formula & system & functional & remark & stable charge with the Fermi level at the VBM of amorphous ZrO2 [e] & stable charge with the Fermi level at the CBM of amorphous ZrO2 [e] \\
\hline
O-vacancy defect near the interface of an amorphous ZrO$_{2}$ film on amorphous SiO$_{2}$ & a-SiO$_{2}$ side, 0.3 Å from interface 2, local coordination 1 Si + 2 Zr & TASK & one site in one model; shallow levels aren't counted; includes a wider rearrangement of the stack & 2 & 0.00 \\
interstitial H near the interface of amorphous ZrO2 on amorphous Al2O3 & 1.9 Å into the amorphous ZrO2 from interface 2, bonded to 1 O at charge +1, bonded to 2 Zr at charge -1 & hybrid DFT (HSE06) & one site in one model; shallow levels aren't counted & 1 & -1 \\